Computed values

B3 ZnO, Fe at the Zn position, 1/16 substitution; r2SCAN+rVV10 (remark: doubtful: the run may have ended in a false, metastable or unconverged electronic or spin state); substitution energy 1.00 eV
Ge₆Si₅C in No. 6, As at the Si position (site 2 of 5), 1/10 substitution; GGA-PBEsol; substitution energy 0.20 eV
Ir3Co in P-6m2, Pd substituting for Ir (next to 12 Ir), 1 in 27; GGA-PBEsol; substitution energy 0.30 eV
NaScIn₂Cl₆ in No. 146, Br at the Cl position (next to 1 Na and 1 Sc), 1/18 substitution; GGA-PBEsol; substitution energy 0.37 eV
Y₂Pt₃NiGe₄ in No. 21, La at the Y position, 1/6 substitution; GGA-PBEsol; substitution energy -0.23 eV
In₂Ga₄Te₅Se, I at the Te position (site 3 of 5) in a sheet, 1/15 substitution; r2SCAN+D4 (remark: doubtful); substitution energy 0.75 eV
Cs₂TaSBr₅ in No. 107, I at the Br position (site 2 of 2), 1/20 substitution; BLYP; substitution energy 0.64 eV
NiAs-type AlP, Mo at the Al position, 1/24 substitution; r²SCAN; substitution energy 0.64 eV